compound; symmetry; system; functional; phonon contribution to the basal-plane electrical resistivity at room temperature [μΩ cm]; c-axis ρe-ph at room temperature [μΩ cm]; λep; electron mean free path λ (300 K) [nm]
Mo3TiC2Sn2; P3m1, trigonal; keeping the Nb3TiC2Sn2 lattice; PBEsol; 29.78; 77.42; 0.562; 4.228
Ru5Cu; P-62m, hexagonal; -; r²SCAN; 29.33; 23.26; 0.457; 4.210